Computed values

| compound | symmetry | system | method | remark | result |
|---|---|---|---|---|---|
| CdSiSb2 | I-42d | interstitial H | DD-RSH-CAM | - | (+1/-1) thermodynamic transition level above the valence band edge 0.33 eV; (+1/-1) thermodynamic transition level below the conduction band edge 0.61 eV |
| BaGeTeO₆ | P312 | interstitial oxygen (Oᵢ) | r2SCAN with HSE06 band edges | - | (-1/-2) thermodynamic transition level above the valence band edge 4.93 eV; (-1/-2) thermodynamic transition level below the conduction band edge 0.10 eV |
| anhydrite (CaSO4) | Cmcm | Gd on Ca's site | r2SCAN with HSE06 band edges | 4f levels left out | (+1/-1) thermodynamic transition level above the valence band edge 5.29 eV; (+1/-1) thermodynamic transition level below the conduction band edge 2.81 eV; (-1/-3) thermodynamic transition level above the valence band edge 6.04 eV; (-1/-3) thermodynamic transition level below the conduction band edge 2.05 eV |
| Cu₂GaAlSe₄ | I4̄2m | fluorine-for-selenium substitution (FSe) | HSE06 hybrid DFT | - | (+1/0) thermodynamic transition level above the valence band edge 0.87 eV; (+1/0) thermodynamic transition level below the conduction band edge 0.49 eV; (0/-1) thermodynamic transition level above the valence band edge 0.89 eV; (0/-1) thermodynamic transition level below the conduction band edge 0.48 eV |
| monoclinic HfO₂ | - | niobium–oxygen defect pair (Nb_Hf–Oᵢ) | r2SCAN meta-GGA | the host may rearrange around Nb_Hf–O_i(-3) | (-2/-3) thermodynamic transition level above the valence band edge 4.03 eV |
| NaPO₃NH₃ | P6₃ | oxygen vacancy (VO) | r2SCAN with HSE06 band edges | further charges may be stable | (+2/+1) thermodynamic transition level above the valence band edge 2.20 eV; (+2/+1) thermodynamic transition level below the conduction band edge 4.87 eV |
| Cu₄SiP₈ | I4₁/a | hydrogen interstitial (Hᵢ) | HSE06 hybrid DFT | - | (+1/-1) thermodynamic transition level above the valence band edge 1.18 eV; (+1/-1) thermodynamic transition level below the conduction band edge 0.75 eV |
| TlAlGeS₃ | P2₁/m | germanium-on-aluminum antisite (GeAl) | DD-RSH-CAM | further charges may be stable | (+1/-1) thermodynamic transition level above the valence band edge 0.36 eV; (+1/-1) thermodynamic transition level below the conduction band edge 0.85 eV |
| CsCa(N3)3·H2O | P-1 | H vacancy, site 2i at 0.03 0.54 0.31 | HSE06 hybrid DFT | further charges may be stable | (+1/-1) thermodynamic transition level above the valence band edge 1.36 eV; (+1/-1) thermodynamic transition level below the conduction band edge 4.05 eV |
| Sr₂CaBN₃ | P4/mmm | nitrogen-on-boron antisite (NB) | r2SCAN with HSE06 band edges | further charges may be stable | (-1/-2) thermodynamic transition level above the valence band edge 1.65 eV; (-1/-2) thermodynamic transition level below the conduction band edge 0.05 eV |
| BaNb₂O₆ | Pbam | niobium vacancy (VNb) | r2SCAN with HSE06 band edges | - | (+3/+2) thermodynamic transition level above the valence band edge 0.70 eV; (0/-1) thermodynamic transition level above the valence band edge 1.86 eV; (0/-1) thermodynamic transition level below the conduction band edge 2.22 eV; (-1/-5) thermodynamic transition level above the valence band edge 1.90 eV; (-1/-5) thermodynamic transition level below the conduction band edge 2.18 eV |
| CuPt-ordered In₂AsP | - | indium vacancy (VIn), 3a site at (0, 0, 0) | HSE06 hybrid DFT | further charges may be stable | (+3/+1) thermodynamic transition level above the valence band edge 0.07 eV; (+3/+1) thermodynamic transition level below the conduction band edge 0.76 eV |
| BaZnAsF | P4/nmm | arsenic-on-fluorine antisite (AsF) | r2SCAN with HSE06 band edges | - | (+1/0) thermodynamic transition level above the valence band edge 0.18 eV |
| Ca₃In₂As₄ | Pnnm | arsenic vacancy (VAs), at (x, y, z) = (0.26, 0.57, 0), Wyckoff 4g | DD-RSH-CAM | - | (+1/0) thermodynamic transition level above the valence band edge 0.53 eV; (+1/0) thermodynamic transition level below the conduction band edge 0.42 eV; (0/-1) thermodynamic transition level above the valence band edge 0.65 eV; (0/-1) thermodynamic transition level below the conduction band edge 0.30 eV |
| Cd₄OS₃ | Pmn2₁ | vanadium-for-cadmium substitution, 2a site at (0, 0.82, 0.45) | r2SCAN with HSE06 band edges | further charges may be stable | (+3/+2) thermodynamic transition level above the valence band edge 0.36 eV; (+2/+1) thermodynamic transition level above the valence band edge 0.81 eV |
| chalcopyrite ZnSnN2 | I-42d | O on N's site | r2SCAN with HSE06 band edges | further charges may be stable | (+1/0) thermodynamic transition level above the valence band edge 1.17 eV |
| Cu₂CdGeTeSe₃ | Cm | cobalt-for-copper substitution (CoCu) | HSE06 hybrid DFT | - | (+1/0) thermodynamic transition level above the valence band edge 0.66 eV; (+1/0) thermodynamic transition level below the conduction band edge 0.14 eV |
| MgB₉N | R3̄m | carbon-for-nitrogen substitution (CN) | HSE06 hybrid DFT | - | (+1/0) thermodynamic transition level above the valence band edge 0.18 eV; (+1/0) thermodynamic transition level below the conduction band edge 2.19 eV; (0/-1) thermodynamic transition level above the valence band edge 1.49 eV; (0/-1) thermodynamic transition level below the conduction band edge 0.88 eV |
| chalcopyrite CdSiAs2 | I-42d | As on Si's site | HSE06 hybrid DFT | - | (+1/0) thermodynamic transition level above the valence band edge 1.11 eV; (+1/0) thermodynamic transition level below the conduction band edge 0.32 eV; (0/-1) thermodynamic transition level above the valence band edge 1.27 eV; (0/-1) thermodynamic transition level below the conduction band edge 0.16 eV |
| AuSbO₃ | C2/m | iron-for-antimony substitution (FeSb) | r2SCAN with HSE06 band edges | The perfect crystal gains by a distortion that a defect or a carrier set off in another calculation, so it is probably unstable at 0 K, and these numbers are for the undistorted form | (0/-1) thermodynamic transition level above the valence band edge 0.23 eV; (0/-1) thermodynamic transition level below the conduction band edge 0.29 eV |
| cubic BAs | F-43m | As on B's site | HSE06 hybrid DFT | further charges may be stable | (+2/+1) thermodynamic transition level above the valence band edge 0.79 eV; (+2/+1) thermodynamic transition level below the conduction band edge 1.04 eV; (+1/0) thermodynamic transition level above the valence band edge 1.29 eV; (+1/0) thermodynamic transition level below the conduction band edge 0.54 eV |
| TiSnO₄ | I4₁md | titanium vacancy (VTi) | r2SCAN with HSE06 band edges | - | (-3/-4) thermodynamic transition level above the valence band edge 1.40 eV; (-3/-4) thermodynamic transition level below the conduction band edge 2.03 eV |
| ullmannite-type IrSbSe | - | hydrogen interstitial (Hᵢ) | HSE06 hybrid DFT | - | (+1/-1) thermodynamic transition level above the valence band edge 1.47 eV; (+1/-1) thermodynamic transition level below the conduction band edge 0.43 eV |
| C10Cl8 | P21/c | C vacancy, site 4e at 0.34 0.06 0.3 | DD-RSH-CAM | - | (0/-1) thermodynamic transition level above the valence band edge 1.97 eV; (0/-1) thermodynamic transition level below the conduction band edge 2.13 eV |
| SrMoO4 | P21/c | O vacancy, site 4e at 0.12 0.65 0.61 | HSE06 hybrid DFT | - | (-1/-2) thermodynamic transition level above the valence band edge 5.49 eV; (-1/-2) thermodynamic transition level below the conduction band edge 0.25 eV |
| Bi2SiO5 | Cmc21 | interstitial O | r2SCAN with HSE06 band edges | further charges may be stable | (+3/+2) thermodynamic transition level above the valence band edge 0.52 eV; (0/-2) thermodynamic transition level above the valence band edge 1.67 eV; (0/-2) thermodynamic transition level below the conduction band edge 2.35 eV |
| monoclinic AlNbO₄ | - | titanium-for-niobium substitution (TiNb) | r2SCAN with HSE06 band edges | - | (0/-1) thermodynamic transition level above the valence band edge 1.33 eV; (0/-1) thermodynamic transition level below the conduction band edge 3.78 eV |
| Cu2O | Pn-3m | Mn on Cu's site | r2SCAN with HSE06 band edges | further charges may be stable | (+1/0) thermodynamic transition level above the valence band edge 1.44 eV; (+1/0) thermodynamic transition level below the conduction band edge 0.59 eV |
| IrAs3 | Im-3 | As vacancy | HSE06 hybrid DFT | further charges may be stable | (-1/-2) thermodynamic transition level above the valence band edge 0.23 eV; (-1/-2) thermodynamic transition level below the conduction band edge 0.52 eV; (-2/-3) thermodynamic transition level above the valence band edge 0.50 eV; (-2/-3) thermodynamic transition level below the conduction band edge 0.26 eV |
| GaAs | - | hydrogen interstitial (Hᵢ) | HSE06 hybrid DFT | - | (+1/-1) thermodynamic transition level above the valence band edge 0.90 eV; (+1/-1) thermodynamic transition level below the conduction band edge 0.45 eV |
| In8As7P | F-43m | In vacancy, site 16e at 0.13 0.13 0.13 | HSE06 hybrid DFT | - | (+3/+1) thermodynamic transition level above the valence band edge 0.26 eV; (+3/+1) thermodynamic transition level below the conduction band edge 0.27 eV |
| Bi₁₂SnO₂₀ | I23 | manganese-for-tin substitution (MnSn) | r2SCAN with HSE06 band edges | - | (+3/+2) thermodynamic transition level above the valence band edge 0.57 eV; (+1/-2) thermodynamic transition level below the conduction band edge 1.06 eV |